Simulation summary

Formula	Space group	Functional	Wavelength of the reflectance dip [nm]	Reflectance at the dip minimum [%]
ordered Cu4Se0.5S2.5	No. 216	r2SCAN meta-GGA	660	4
Ca2 La1 Pt2	No. 11	r2SCAN meta-GGA	420	35
Ga1 Ir1 Pt1 Ti1	No. 119	r2SCAN meta-GGA	700	49
YbFe2Ge2	I4/mmm	r2SCAN meta-GGA	440	37
Cr1 Ga1 Ir1 Mn1	No. 216	r2SCAN meta-GGA	480	40
Pd1 Y4 Zn1	No. 216	r2SCAN meta-GGA	600	53
Ca2 La2 Ru1	No. 123	r2SCAN meta-GGA	400	42
PdNF	P-1	r2SCAN+rVV10	550	20
Mg2 Pt1 Si2	No. 127	r2SCAN meta-GGA	410	42
MoCo8	I4/mmm	r2SCAN meta-GGA	520	60
Sr2MgRh3As4	P-4m2	r2SCAN meta-GGA	440	20
Ca2 Ge1 Rh2 Si1	No. 99	r2SCAN meta-GGA	430	36
Hf1 Ir6 Sc5	No. 71	r2SCAN meta-GGA	420	31
Y4SbS2	Cmcm	r2SCAN meta-GGA	420	28
Nd1 Ni1 P1	No. 194	r2SCAN meta-GGA	450	29
O1 Si2 Sr2 Y2	No. 139	r2SCAN meta-GGA	590	33
Fe1 S2 Ti6	No. 189	r2SCAN meta-GGA	460	51
B1 Pd1 W1	No. 63	r2SCAN meta-GGA	400	51
Al5 Sr4	No. 194	r2SCAN meta-GGA	420	47
P3 S2 Se1 Y6	No. 12	r2SCAN meta-GGA	630	4
Au5 Pd1 Zn6	No. 65	r2SCAN meta-GGA	410	53
Ba3 Ge4 In4	No. 71	r2SCAN meta-GGA	570	55
Cu2 La1 Si1	No. 166	r2SCAN meta-GGA	400	37
Ca2Pd3AuSn4	P-4m2	r2SCAN meta-GGA	400	33